Simulation summary

Calculations on AgCuPtO4 in C2/m with DFT (r2SCAN) yield an average second-order on-site IFC of Ag atoms of 95 N/m, an average second-order on-site IFC of Cu atoms of 275 N/m, an average second-order on-site IFC of Pt atoms of 633 N/m and an average second-order on-site IFC of O atoms of 215 N/m.

Calculations on LaRhSbO6 in No. 149 with DFT (r2SCAN) yield an average second-order on-site IFC of La atoms of 128 N/m, an average second-order on-site IFC of Rh atoms of 584 N/m, an average second-order on-site IFC of Sb atoms of 531 N/m and an average second-order on-site IFC of O atoms of 208 N/m.